DFT results

According to DFT-r2SCAN, an O atom (bonded to 1 In, 1 Ga and 2 Zn; 3.20 Å from the defect) at an O vacancy (charge +2; the missing O was bonded to 3 In and 1 Ga; nearest metals In at 2.4 Å, In at 2.6 Å, Ga at 2.7 Å, In at 3.0 Å and Zn at 3.6 Å) in amorphous InGaZnO4 of low density (4.75 g/cm³) (remark: not checked against measurements; a learned potential made the glass; the structure isn't a minimum in HSE06; includes a lasting rearrangement of the glass; without the cell's charged background, about 0.2 eV higher per unit of positive charge; with the core hole its sign may differ) has an initial-state ΔBE(O 1s) vs. the O mean in the defect-free film of 0.10 eV and an initial-state O 1s core-level binding energy shift relative to the same atom in the defect-free structure of -0.11 eV.